Crystal & Space group & Method & Volume [Å³/atom] \\
\hline
Au4Cu2Zn3 & C2/m & GGA-PBEsol & 14.7 \\
VW$_2$Si$_6$ & C222, #21 & PET-OMAD-S (machine-learned potential) & 13.0 \\